Simulation summary

Formula  Symmetry  Case  Method  Remark  Result
LiScRhSb  No. 216  -  optB88-vdW  without LO-TO splitting  highest optical phonon frequency at Γ 361 cm⁻¹
Zn2SiGePAs3  P1  -  MS0  doubtful: it includes the strain energy of another functional's geometry  ΔE_f -0.2 eV/atom
Mg4YSc3Ir2  Amm2  -0.75% biaxial strain in the (010) plane  PBEsol  -  lowest zone-center optical phonon frequency (negative if imaginary) 83.25 cm⁻¹
SrCu₂SiS₃Se  No. 1  -  PBEsol  -  ρ 4.240 g cm⁻³; mean NN distance 2.299 Å; unit-cell parameter a 5.849 Å; b-axis length 5.954 Å; unit-cell edge length c 6.135 Å; average Cu-site bond length (5 nearest neighbors) 2.465 Å